Computed values

GaP, zinc-on-gallium substitution (ZnGa); HSE06; charge-state transition level (0/−1) referenced to the VBM 0.06 eV; charge-state transition level (0/−1) under the CBM 2.21 eV [experiment: GaP (F-43m): defect level above the valence band 69.7 meV (for Zn, acceptor), defect level above the valence band 0.07 eV (for Zn, acceptor, approximate)]
rhombohedral In6Bi (R-3, #148), (10-10) surface, terminated by In over Bi and, on the other side, terminated by In over In and In; r2SCAN; mean E_surf 0.35 J/m^2; half the trace of the mean surface stress tensor (tensile positive) 0.0 N/m
Zn3BeSe4 (I-42m), Zn on Se's site; r2SCAN with HSE06 band edges; charge-state transition level (−1/−2) referenced to the VBM 2.91 eV; charge-state transition level (−1/−2) under the CBM 0.07 eV
orthorhombic SrAl2S4 (Fddd, #70), missing aluminum atom (VAl), 32h site at (0.08, 0.3, 0.25); r2SCAN with HSE06 band edges (remark: further charges may be stable); charge-state transition level (+3/+2) referenced to the VBM 0.32 eV; charge-state transition level (+3/+2) under the CBM 4.49 eV; charge-state transition level (+2/+1) referenced to the VBM 0.84 eV; charge-state transition level (+2/+1) under the CBM 3.98 eV; charge-state transition level (+1/−1) referenced to the VBM 1.89 eV; charge-state transition level (+1/−1) under the CBM 2.92 eV
tetragonal Ba8Bi4OF2 (I4/mmm, #139), (101) surface, terminated by a half-occupied layer of BaO over Ba, from the bulk band edges; HSE06; ionization potential (IP) 2.50 eV
trigonal Gd2GeAt2 (P-3m1, #164); HSE06; calculated band gap energy Eg of the free-standing monolayer 0.57 eV
monoclinic CuGaTeSe (Cc, #9), (11-1) surface, terminated by Se over Ga and, on the other side, terminated by Cu over Se; r2SCAN+rVV10; mean E_surf 0.59 J/m^2; half the trace of the mean surface stress tensor (tensile positive) -0.2 N/m
CaV2O6·4H2O (P-1), (011) surface, ending in H over H (out of OH), OH2 (out of O2H2), O (out of O2H2), H, O (out of OH), OH and Ca; r2SCAN; filled surface-state position with respect to the VB maximum 0.23 eV; directionally averaged tensile surface stress 0.3 N/m
monoclinic Ni2Ge3O8 (C2/m, #12), (110) surface, terminated by O over O and Ni, from the bulk band edges; r2SCAN+U; ionization potential (IP) 7.52 eV
trigonal Ca9Bi3N2 (P-3m1, #164), (0001) surface, terminated by Bi over 3 Ca; r2SCAN+rVV10; surface energy per unit area 0.74 J/m^2
Si2N2O (Cmc21), C on N's site next to a vacancy of N; HSE06 (remark: C_N–v_N can rearrange into a lower defect; v_N can rearrange into a lower defect); Eb ((C_N–v_N)^{+2} formed from C_N^{+1} + v_N^{+1}, energy cost of separating the pair) 0.56 eV; Eb ((C_N–v_N)^{-2} formed from C_N^{-1} + v_N^{-1}, energy cost of separating the pair) -0.40 eV
DyPtSb (F-43m), (100) surface, ending in Pt over DySb; r2SCAN; workfunction 3.80 eV
orthorhombic BaCu2Ge2O7 (Pnma, #62), (001) surface, terminated by 2 O over 2 Cu; r2SCAN; surface energy per unit area 1.03 J/m^2
orthorhombic Hf3AlN (Cmcm, #63), neutral missing hafnium atom (VHf), 8f site at (0, 0.37, 0.04), Hf-rich conditions; r2SCAN; defect formation enthalpy ΔHf 3.44 eV
monoclinic As2Se2S (C2/m, #12), sulfur antisite on the arsenic site (SAs), 4i site, fractional coordinates 0.11, 0, 0.42, growth regime where this defect forms most readily; r2SCAN+rVV10 with HSE06 band edges (remark: further charges may be stable); ΔEf(q = +1) with the Fermi energy at the VBM 0.72 eV; ΔEf(q = 0) with the Fermi energy at the VBM 1.04 eV; ΔEf(q = -1) with the Fermi energy at the VBM 1.17 eV; ΔEf(q = -2) with the Fermi energy at the VBM 2.19 eV; ΔEf(q = -3) with the Fermi energy at the VBM 2.62 eV
monoclinic In2Se3 (Cc, #9), bromine-on-selenium substitution (BrSe), Wyckoff 4a (0.12, 0.42, 0.35), at the chemical potential limit that most favors the defect; r2SCAN+rVV10 with HSE06 band edges; ΔEf(q = +1) with the Fermi energy at the VBM -0.55 eV; ΔEf(q = 0) with the Fermi energy at the VBM 0.92 eV; ΔEf(q = -1) with the Fermi energy at the VBM 2.44 eV
hexagonal ZrS2 (P63mc, #186), sulfur interstitial (S_i); HSE06; charge-state transition level (+2/0) referenced to the VBM 0.61 eV; charge-state transition level (+2/0) under the CBM 1.17 eV; charge-state transition level (0/−2) referenced to the VBM 1.74 eV; charge-state transition level (0/−2) under the CBM 0.04 eV
alpha-CsB5O8, (100) surface, terminated by O over O and BO, from the bulk band edges; r2SCAN; electron affinity χ 1.48 eV
orthorhombic inverse perovskite Ca3SiO (Pnma, #62), oxygen interstitial (O_i), growth conditions most conducive to defect formation; r2SCAN with HSE06 band edges (remark: further charges may be stable); defect formation energy at mid-gap 1.84 eV
cubic CaIn2O4 (Fd-3m, #227), magnesium-on-indium substitution (MgIn), growth conditions most conducive to defect formation; r2SCAN with HSE06 band edges (remark: further charges may be stable); defect formation energy at mid-gap 1.32 eV
Hf3TiSi4 (Pm), (012) surface, ending in 2 Si over 2 Hf; r2SCAN; workfunction 4.19 eV
tetragonal Al2AsP (P-4m2, #115), carbon-on-arsenic substitution (CAs); HSE06; charge-state transition level (0/−1) referenced to the VBM 0.07 eV; charge-state transition level (0/−1) under the CBM 1.85 eV
orthorhombic ZnBeTe2 (Pmn21, #31), missing beryllium atom (VBe), growth conditions most conducive to defect formation; r2SCAN+rVV10 with HSE06 band edges (remark: further charges may be stable); defect formation energy at mid-gap -0.29 eV
Cu2SiO3 (Imm2), (051) surface, ending in CuO over half a plane of O and Si; r2SCAN; workfunction 5.77 eV
spinel Y2MgSe4, lithium-on-magnesium substitution (LiMg); DD-RSH-CAM (remark: further charges may be stable); charge-state transition level (0/−1) referenced to the VBM 0.27 eV; charge-state transition level (0/−1) under the CBM 2.39 eV
SrSeO3 (P21/m), (010) surface, ending in O over SrSeO, from the bulk band edges; HSE06; electron affinity χ 2.14 eV
orthorhombic Rb2Mg5As4 (Cmcm, #63), rubidium interstitial (Rb_i); r2SCAN+rVV10 with HSE06 band edges; charge-state transition level (+1/0) referenced to the VBM 2.09 eV; charge-state transition level (+1/0) under the CBM 0.02 eV
yttrium aluminium monoclinic (Y4Al2O9), aluminum interstitial (Al_i), growth conditions most conducive to defect formation; r2SCAN with HSE06 band edges (remark: further charges may be stable); ΔEf(q = +3) with the Fermi energy at the VBM -10.82 eV; ΔEf(q = +2) with the Fermi energy at the VBM -6.15 eV; ΔEf(q = +1) with the Fermi energy at the VBM -2.27 eV
monoclinic V2S3 (P21/m, #11); r2SCAN; E_above_hull 18 meV/atom; cohesive energy Ec 4.86 eV per atom; density 3.81 g/cm³ [experiment: V2S3 (phase not stated): density 4.72 g/cm³ (294 K)]
trigonal K2GeF6, missing fluorine atom (VF); r2SCAN with HSE06 band edges; E_ZPL (hole capture, initial charge 0) 5.66 eV; relaxation energy for hole capture in charge state 0 2.60 eV; mean phonon energy Eph for capture of a hole by the 0 charge state 47 meV; Huang–Rhys factor (lower bound) for hole capture in the 0 charge state 55.0; classical barrier for nonradiative hole capture in charge state 0 0.90 eV; emission peak energy for radiative hole capture in charge state 0 3.06 eV
B2 LiHg, (100) surface, terminated by Li over Hg; r2SCAN; workfunction 2.83 eV
orthorhombic SiAs2, oxygen-on-arsenic substitution (OAs), 4g site at (0.17, 0.29, 0); HSE06; charge-state transition level (+1/0) referenced to the VBM 0.43 eV; charge-state transition level (+1/0) under the CBM 1.07 eV; charge-state transition level (0/−1) referenced to the VBM 0.99 eV; charge-state transition level (0/−1) under the CBM 0.51 eV